Simulation summary

CsZnPO4 (Pnma)
functional: DFT (r2SCAN)
mean Bader charge on cesium atoms: 0.90 e
mean Bader charge on zinc atoms: 1.42 e
mean Bader charge on phosphorus atoms: 3.89 e
mean Bader charge on oxygen atoms: -1.55 e